{"formula": "tantalum oxyphosphate", "sg": "P2_12_12_1", "case": "no spin", "xc": "r2SCAN+U+rVV10", "bulk modulus B [GPa]": 64}
{"formula": "La3Tl", "sg": "Pm-3m", "xc": "DFT-r2SCAN", "bulk modulus B [GPa]": 36}
{"formula": "Hf3Ni4As4", "sg": "Pm", "xc": "DFT-r2SCAN", "bulk modulus B [GPa]": 150}
{"formula": "NiAs-type MnSe", "sg": "P63/mmc", "xc": "DFT-r2SCAN", "bulk modulus B [GPa]": 70}